[rVV10] NiNb2S4Se2 in C2/m, #12: calculated band gap = 0.00 eV
[N12] SnW2O8 in P-3m1, #164 (remark: doubtful: it includes the strain energy of another functional's geometry): formation energy = -1.92 eV per atom